The (110) surface of Ce4Ni3N7 in Immm (no spin) was studied in r²SCAN+rVV10, where its surface energy per unit area equals 1.63 J/m².
The (1-10) surface of K5NaLiAl3Ge2O12 in P1 was studied in r²SCAN (remark: may be polar), where its surface energy per unit area equals 0.94 J/m².
Within r²SCAN, hexagonal Ti14Ge3N12 (0001) in P-6m2, No. 187 is found to have a surface energy per unit area of 1.18 J/m².
monoclinic CsGaTe2 (1 0 0) in C2/c, No. 15 was studied in r²SCAN+rVV10, where its surface energy per unit area equals 0.26 J/m².
Within r²SCAN, tetragonal LiCa7Te8F48 (1 1 0) in I4mm, No. 107 is found to have a surface energy per unit area of 0.20 J/m².
rhombohedral Mg5TeSe3S (11-20) in R3m, No. 160 was studied in r²SCAN+rVV10, where its surface energy per unit area equals 0.87 J/m².
Within r²SCAN, the (10-11) surface plane of rhombohedral Sr4Ga6O12(O2) in R3, No. 146 (remark: may be polar) is found to have a surface energy per unit area of 1.07 J/m².
Within r²SCAN, NiAs-type magnesium telluride (10-11) in P6_3/mmc, No. 194 is found to have a surface energy per unit area of 0.44 J/m².
orthorhombic Ti3B4 (0 0 1) in Immm, No. 71 was studied in r²SCAN, where its surface energy per unit area equals 2.32 J/m².
orthorhombic CaPoO3 (0 0 1) in Pna2_1, No. 33 was studied in r²SCAN, where its surface energy per unit area equals 0.52 J/m².
The (041) surface of WRu2Ir in Cmcm was studied in r²SCAN, where its surface energy per unit area equals 3.22 J/m².
Within r²SCAN+U, triclinic nickel metavanadate (0 1 0) is found to have a surface energy per unit area of 0.52 J/m².